Computed values

cubic cobalt nickel beryllium boride CoNiBeB (F-43m) by r²SCAN => magnetic moment per atom 0.00 μ_B/atom
hexagonal WTeSe (P-6m2) by r2SCAN+rVV10 => magnetic moment per atom 0.00 μ_B/atom
monoclinic lead titanium oxide Pb4TiO6 (Cc) by r²SCAN => magnetic moment per atom 0.00 μ_B/atom
NaMg6GaS8 (Fm-3m) by r²SCAN => magnetic moment per atom 0.00 μ_B/atom
monoclinic Li2Pd4GeSi (P2_1/m) by r2SCAN+rVV10 => magnetic moment per atom 0.00 μ_B/atom
monoclinic Zr3O5(SO3) (P2_1/c) by r²SCAN => magnetic moment per atom 0.00 μ_B/atom
triclinic Ca12CuMg5Ir6O36 (P-1) by r²SCAN (remark: the magnetic order is undecided) => magnetic moment per atom 0.08 μ_B/atom
hexagonal Zr-Pb compound Zr5Pb4 (P6_3/mcm) by r²SCAN => magnetic moment per atom 0.00 μ_B/atom
monoclinic Sb2SiO5 (C2/c) by r²SCAN => magnetic moment per atom 0.00 μ_B/atom
Tl2S3 (P3m1) by r²SCAN => magnetic moment per atom 0.00 μ_B/atom
trigonal NaLaSi2Te2O12 (P312) by r2SCAN+rVV10 => magnetic moment per atom 0.00 μ_B/atom
monoclinic scandium platinum silicide Sc3Pt7Si4 (C2/m) by r²SCAN => magnetic moment per atom 0.00 μ_B/atom
Ca5Al2As6 (Pbam) by r2SCAN+rVV10 => magnetic moment per atom 0.00 μ_B/atom
SrZrN2 (R-3m) by r2SCANh => magnetic moment per atom 0.00 μ_B/atom
BaLaTiN3 (C2/c) by r²SCAN => magnetic moment per atom 0.00 μ_B/atom
Rh3Pt4As4P10 (P21/c) by r²SCAN => magnetic moment per atom 0.00 μ_B/atom
hexagonal NdBN3H3 (P6_3/m) by r²SCAN (remark: 4f moments left out) => magnetic moment per atom 0.00 μ_B/atom
monoclinic lead vanadium oxide PbV2O6 (C2/c) by r²SCAN => magnetic moment per atom 0.00 μ_B/atom
monoclinic Cu2HgSiTe3Se (Cm) by r2SCAN+rVV10 => magnetic moment per atom 0.00 μ_B/atom
triclinic Cu6TeS2 (P1) by r2SCAN+rVV10 => magnetic moment per atom 0.00 μ_B/atom
hexagonal gadolinium nickel aluminum oxide Gd3NiAlO7 (P6_3) by r²SCAN (remark: the magnetic order is undecided) => magnetic moment per atom 0.00 μ_B/atom
tetragonal rhodium niobium oxide Rh3Nb4O14 (P4_2/mnm) by r²SCAN => magnetic moment per atom 0.00 μ_B/atom
trigonal Ca3Cd7(OH)10Cl10 (P3m1) by HSE06+D3 => magnetic moment per atom 0.00 μ_B/atom
tetragonal K5H(CN2)2 (P4/ncc) by r2SCAN+rVV10 => magnetic moment per atom 0.00 μ_B/atom
monoclinic TeO2 (P2) by GGA-PBEsol => magnetic moment per atom 0.00 μ_B/atom
triclinic BaIn2SiSe2S4 (P1) by HSE06+D3 => magnetic moment per atom 0.00 μ_B/atom
rhombohedral Na-Sr-Nb-Zn compound NaSr2Nb4Zn12 (R3m) by r2SCAN+rVV10 => magnetic moment per atom 0.00 μ_B/atom
rhombohedral Sb2TeS2 (R3m) by r2SCAN+rVV10 => magnetic moment per atom 0.00 μ_B/atom
trigonal Y4O4NI (P-3m1) by r2SCAN+rVV10 => magnetic moment per atom 0.00 μ_B/atom
Na2NiGa6Al20O41 (C2/m) by r²SCAN => magnetic moment per atom 0.00 μ_B/atom
trigonal sodium titanium oxide NaTi5O4 (P-3m1) by r2SCAN+rVV10 => magnetic moment per atom 0.00 μ_B/atom
rhombohedral strontium scandium sulfide SrScS2 (R-3m) by r²SCAN => magnetic moment per atom 0.00 μ_B/atom